First-principles data

formula  symmetry  system  method  frequency of the lowest Γ-point optical mode (negative values denote imaginary frequencies) [cm-1]
GaAlZn₂Rh₈Sc₄  I4/mmm  -  PET-OMat-S (machine-learned potential)  109.2
Mo12Al3Ir  Fm-3  -  SevenNet-0 (machine-learned potential)  113.9
Ni₆BBi₂  Fm-3m  -  PET-OMat-S (machine-learned potential)  51.77
CrW₃O₁₂  Cm  -  PET-OMAD-S (machine-learned potential)  -59.13
WIn₂Br₆  Fm-3m  -  MACE-MPA-0 (machine-learned potential)  -35.35
Sn₂Al₄IrCe  P4/mmm  -  r2SCAN  29.38
hcp Lu  -  under uniaxial strain of +1.5% in the [11-20] direction, other dimensions fixed  SevenNet-l3i5 (machine-learned potential)  57.62
Pd2CuGa  P4/mmm  +1.6% biaxial strain in the (001) plane  PBEsol  104.5